First-principles data

monoclinic ZrO$_2$ (P2$_1$/c), H$_\text{i}$–F$_\text{i}$ complex, charge -1, spin 1/2, about C1 symmetry, nucleus: Zr with 7 O at 2.08 to 2.27 Å, 3.24 Å from the atom with the most spin by HSE (remark: not checked against measurements; this charge is never the stable one) -> ⁹¹Zr nuclear quadrupole coupling constant (NQCC) -15.9 MHz, asymmetry parameter η 0.24